First-principles data

- Tl2VBr4 (space group Pbam): r2SCAN+U+rVV10 shifted to the HSE06 gap calculated E_onset − E_g 0.93 eV, direct-transition absorption onset at α = 10 × 10⁴ cm⁻¹ 4.25 eV, optical absorption coefficient for vertical transitions at a wavelength of 589 nm 0.00 per μm, ideal PCE at 0.5 μm absorber thickness (direct transitions only) 5.8 %
- Cs3LaAc2Te6 (space group C2/m): r2SCAN+rVV10 shifted to the HSE06 gap calculated E_onset − E_g 0.39 eV, direct-transition absorption onset at α = 10 × 10⁴ cm⁻¹ 2.92 eV, optical absorption coefficient for vertical transitions at a wavelength of 589 nm 0.00 per μm, ideal PCE at 0.5 μm absorber thickness (direct transitions only) 6.1 %
- RbBiTeSe (space group R3m): r2SCAN+rVV10 shifted to the HSE06 gap calculated E_onset − E_g 0.31 eV, direct-transition absorption onset at α = 10 × 10⁴ cm⁻¹ 2.26 eV, optical absorption coefficient for vertical transitions at a wavelength of 589 nm 4.4 per μm, ideal PCE at 0.5 μm absorber thickness (direct transitions only) 18.5 %
- AgBi2SbS6 (space group R3): r2SCAN+rVV10 shifted to the HSE06 gap calculated E_onset − E_g 0.18 eV, direct-transition absorption onset at α = 10 × 10⁴ cm⁻¹ 2.41 eV, optical absorption coefficient for vertical transitions at a wavelength of 589 nm 7.6 per μm, ideal PCE at 0.5 μm absorber thickness (direct transitions only) 27.4 %
- bismuth zinc titanate (Bi2ZnTiO6) (space group I4mm): r2SCAN shifted to the HSE06 gap with spin–orbit coupling calculated E_onset − E_g 1.12 eV, direct-transition absorption onset at α = 10 × 10⁴ cm⁻¹ 3.73 eV, optical absorption coefficient for vertical transitions at a wavelength of 589 nm 0.00 per μm, ideal PCE at 0.5 μm absorber thickness (direct transitions only) 0.6 %
- Pb2PtO4 (space group Pbam): r2SCAN shifted to the HSE06 gap calculated E_onset − E_g 0.73 eV, direct-transition absorption onset at α = 10 × 10⁴ cm⁻¹ 3.04 eV, optical absorption coefficient for vertical transitions at a wavelength of 589 nm 0.91 per μm, ideal PCE at 0.5 μm absorber thickness (direct transitions only) 13.3 %
- LaCeH2Se2 (space group P-6m2): r2SCAN shifted to the HSE06 gap calculated E_onset − E_g 0.18 eV, direct-transition absorption onset at α = 10 × 10⁴ cm⁻¹ 4.87 eV, optical absorption coefficient for vertical transitions at a wavelength of 589 nm 0.00 per μm, ideal PCE at 0.5 μm absorber thickness (direct transitions only) 5.9 %
- ZnFeGeO4 (space group P4122): r2SCAN+U shifted to the HSE06 gap calculated E_onset − E_g 1.48 eV, direct-transition absorption onset at α = 10 × 10⁴ cm⁻¹ 5.07 eV, optical absorption coefficient for vertical transitions at a wavelength of 589 nm 0.00 per μm, ideal PCE at 0.5 μm absorber thickness (direct transitions only) 1.7 %
- Tl3Mn2PdCl9 (space group P-3m1): r2SCAN+U+rVV10 shifted to the HSE06 gap calculated E_onset − E_g 0.13 eV, direct-transition absorption onset at α = 10 × 10⁴ cm⁻¹ 2.85 eV, optical absorption coefficient for vertical transitions at a wavelength of 589 nm 0.00 per μm, ideal PCE at 0.5 μm absorber thickness (direct transitions only) 13.9 %
- MnGa2MoO8 (space group Cmmm): r2SCAN+U shifted to the HSE06 gap calculated E_onset − E_g 0.66 eV, direct-transition absorption onset at α = 10 × 10⁴ cm⁻¹ 3.37 eV, optical absorption coefficient for vertical transitions at a wavelength of 589 nm 0.065 per μm, ideal PCE at 0.5 μm absorber thickness (direct transitions only) 9.8 %
- Ba2Cu3O4F2 (space group I4/mmm): r2SCAN shifted to the HSE06 gap calculated E_onset − E_g 1.02 eV, direct-transition absorption onset at α = 10 × 10⁴ cm⁻¹ 3.51 eV, optical absorption coefficient for vertical transitions at a wavelength of 589 nm 0.00 per μm, ideal PCE at 0.5 μm absorber thickness (direct transitions only) 0.8 %
- Fr2NiCl5 (space group P4/mmm): r2SCAN+U+rVV10 shifted to the HSE06 gap calculated E_onset − E_g 0.12 eV, direct-transition absorption onset at α = 10 × 10⁴ cm⁻¹ 2.06 eV, optical absorption coefficient for vertical transitions at a wavelength of 589 nm 10 per μm, ideal PCE at 0.5 μm absorber thickness (direct transitions only) 22.7 %
- In2GaAlSe6 (space group C2/c): r2SCAN+rVV10 shifted to the HSE06 gap calculated E_onset − E_g 0.53 eV, direct-transition absorption onset at α = 10 × 10⁴ cm⁻¹ 2.77 eV, optical absorption coefficient for vertical transitions at a wavelength of 589 nm 3.6 per μm, ideal PCE at 0.5 μm absorber thickness (direct transitions only) 18.3 %
- RbSc5Se8 (space group C2/m): r2SCAN+rVV10 shifted to the HSE06 gap calculated E_onset − E_g 0.44 eV, direct-transition absorption onset at α = 10 × 10⁴ cm⁻¹ 2.80 eV, optical absorption coefficient for vertical transitions at a wavelength of 589 nm 0.079 per μm, ideal PCE at 0.5 μm absorber thickness (direct transitions only) 12.9 %
- Cs2CrSe2S (space group C2/c): r2SCAN+rVV10 shifted to the HSE06 gap calculated E_onset − E_g 0.04 eV, direct-transition absorption onset at α = 10 × 10⁴ cm⁻¹ 1.89 eV, optical absorption coefficient for vertical transitions at a wavelength of 589 nm 8.0 per μm, ideal PCE at 0.5 μm absorber thickness (direct transitions only) 25.3 %
- BaLaZrN3 (space group P21/m): r2SCAN shifted to the HSE06 gap calculated E_onset − E_g 0.21 eV, direct-transition absorption onset at α = 10 × 10⁴ cm⁻¹ 2.50 eV, optical absorption coefficient for vertical transitions at a wavelength of 589 nm 3.8 per μm, ideal PCE at 0.5 μm absorber thickness (direct transitions only) 21.6 %